Calculated properties

When triclinic CdAlBr4 in No. 2 is calculated with r2SCAN+rVV10, the hole density-of-states effective mass is 8.2 m₀, the effective density of states in the valence band at 300 K is 5.9e+20 cm^-3 and the valence-band separation E_v1 − E_v2 is 0.89 eV.

We ran HSE on Cs3KTl2H6 in P-3m1 and found that its calculated smallest direct band-gap energy E_g,dir is 2.58 eV, its calculated E_g (with SOC) is 2.04 eV and its calculated spin-orbit-corrected direct band-gap energy is 2.42 eV.

When Ni8Ir2Zn in C2/m is calculated with r²SCAN, the magnitude of the Ir spin magnetic moment with spin-orbit coupling is 0.52 μ_B and the total spin moment (SOC included) is 5.98 μB per formula unit.

We ran r²SCAN on rhombohedral KBa3IrO6 in No. 167 and found that its bulk elastic modulus is 80 GPa.

When trigonal KCuZrCl6 in No. 163 is calculated with r2SCAN+rVV10 shifted to the HSE06 gap, the calculated blueshift of the absorption onset from the bandgap is 0.00 eV, the photon energy at which the direct absorption coefficient reaches 10 μm⁻¹ is 2.71 eV, the α_dir(589 nm) is 0.00 per μm and the theoretical maximum power conversion efficiency of a 0.5 μm thick solar cell from direct absorption is 8.3 %.

When monoclinic Ba3ScBi3 in No. 14 is calculated with r2SCAN+rVV10, the band gap pressure coefficient is -35.2 meV/GPa, the calculated volume deformation potential of the band gap a_V is 1.00 eV, the calculated rate of change of the minimum vertical gap with the natural logarithm of volume is 0.94 eV and the bulk modulus (K) is 28.5 GPa.

When tetragonal Fe5Rh4Ir in No. 123 is calculated with r²SCAN, the magnetic moment is 2.2 Bohr magnetons per atom.

We ran r²SCAN on orthorhombic MgMn3Rh4 in No. 47 and found that its cell volume per atom is 14 Å3/atom.